amorphous InGaZnO4 of low density (5.53 g/cm³), Zn atom (bonded to 4 O; 3.62 Å from the defect) at interstitial H (charge -1; as H on metal; nearest metals In at 1.9 Å, In at 2.0 Å, Zn at 2.2 Å, Ga at 3.2 Å and Zn at 3.3 Å) by LAK on r2SCAN geometries (remark: such values missed their lab check; a learned potential made the glass; usually not the lowest form at this charge) → nuclear quadrupole coupling constant C_Q of ⁶⁷Zn 29.5 MHz